CrFeIr2 (Pmm2, #25), 1/1 superlattice by DFT-PBEsol -> mean distance from Fe to its 12 nearest neighbours 2.583 Å